DFT results

crystal & space group & case & functional & result \\
\hline
AlZr$_{12}$Si$_{5}$C$_{6}$ & P$\bar{6}$2m & - & DFT (r2SCAN) & density 5.636 g cm⁻³; mean distance to the closest neighbouring atom 2.443 Å; a 5.757 Å; length of lattice vector c 13.70 Å; average distance from the Zr site to its 3 nearest neighbors 2.311 Å \\
MnZr$_{5}$Sb$_{3}$ & P6$_{3}$/mcm & spins ferromagnetic & DFT (r2SCAN) & D(E) averaged from about 0.4 eV below to about 0.4 eV above E$_{F}$ 0.678 states/eV per atom; electron spin polarization in an energy window around E$_{F}$ -8.38 %; maximum local spin moment 3.483 Bohr magnetons \\
BiPu$_{4}$Sb$_{3}$ & Pm$\bar{3}$m & - & rVV10 & magnetic moment per atom 2.5 μ_B/atom \\
In$_{2}$CaSiO$_{6}$ & Cc & at 2 GPa & hybrid DFT (HSE06) & theoretical bandgap energy 3.8 eV \\
BiGaO2S & P4mm & - & MS1 & m$_{e}$* 0.32 m_e \\
PbB$_{2}$O$_{4}$ & Cccm & - & DD-r²SCANH & theoretical minimum direct band gap 4.546 eV; median optical transition energy 10.85 eV \\
Mg2HfBiO6 & R3 & +2.4% biaxial strain in the (0001) plane & TASK & D(E) averaged from about 0.2 eV below to about 0.2 eV above E$_{F}$ 0.484 states/eV per atom \\
SrNi2O6 & P-31m & - & PET-OMat-S (machine-learned potential) & modulus of rigidity (Hill average) 34.32 GPa; VRH Young's modulus 91.60 GPa; elastic stiffness coefficient c$_{11}$ 130.1 GPa; elastic stiffness coefficient c$_{12}$ 77.82 GPa; elastic stiffness coefficient c$_{13}$ 69.86 GPa; elastic stiffness coefficient c$_{33}$ 134.7 GPa \\
Sc$_{3}$MgSe & Cmmm & - & BEEF-vdW & E$_{form}$ -0.4 eV/atom \\
ZnCo$_{3}$Mn$_{5}$V$_{3}$ & P3m1 & - & SevenNet-l3i5 (machine-learned potential) & E$_{form}$ -0.1 eV/atom \\
Pb$_{2}$Pd$_{9}$Ge & P$\bar{3}$m1 & - & PET-OMat-S (machine-learned potential) & E$_{form}$ -0.3 eV/atom \\
Rb$_{3}$CsP$_{2}$F$_{10}$ & Pmm2 & - & DFT (PBEsol) & E$_{form}$ -2.5 eV/atom \\
Be$_{7}$HgS$_{6}$Se$_{2}$ & P3m1 & - & SOGGA11-X & theoretical minimum direct band gap 3.938 eV; median optical transition energy 9.942 eV \\
Al$_{4}$B$_{3}$P$_{3}$As$_{4}$ & R3m & - & PET-MAD-S 1.6 (machine-learned potential) & E$_{form}$ -0.2 eV/atom \\
C$_{6}$H$_{4}$N$_{2}$O & P2$_{1}$/c & at 2 GPa & mTASK & theoretical bandgap energy 3.2 eV \\
ZrTa$_{4}$ & I4/m & - & EAM (force field) & K$_{0}$ 180 GPa \\